{"formula": "AuAg2Sb4", "sg": "C2/m, monoclinic", "xc": "PBEsol", "lowest optical-branch frequency at the BZ center (negative for an imaginary mode) [1/cm]": 24.30}
{"formula": "UIrGa5", "sg": "P4/mmm, tetragonal", "case": "ε_[100] = +1%, uniaxial", "xc": "SevenNet-0 (machine-learned potential)", "lowest optical-branch frequency at the BZ center (negative for an imaginary mode) [1/cm]": 70.41}
{"formula": "Zr2NbRh2", "sg": "Immm", "xc": "PBEsol", "lowest optical-branch frequency at the BZ center (negative for an imaginary mode) [1/cm]": 82.54}
{"formula": "nickeline (nickel arsenide)", "sg": "P6_3/mmc, hexagonal", "case": "(0001) in-plane biaxial strain of +1.5%", "xc": "LDA", "lowest optical-branch frequency at the BZ center (negative for an imaginary mode) [1/cm]": 103.4}
{"formula": "LuTi3N4", "sg": "P6_3/mmc, hexagonal", "xc": "r2SCAN", "lowest optical-branch frequency at the BZ center (negative for an imaginary mode) [1/cm]": 68.89}
{"formula": "La5As4Bi", "sg": "R-3m", "xc": "SevenNet-l3i5 (machine-learned potential)", "lowest optical-branch frequency at the BZ center (negative for an imaginary mode) [1/cm]": 42.95}
{"formula": "YO3", "sg": "Cmcm", "xc": "MACE-MPA-0 (machine-learned potential)", "lowest optical-branch frequency at the BZ center (negative for an imaginary mode) [1/cm]": 51.39}
{"formula": "TaWNiAl", "sg": "F-43m", "xc": "PET-OMat-S (machine-learned potential)", "lowest optical-branch frequency at the BZ center (negative for an imaginary mode) [1/cm]": 150.1}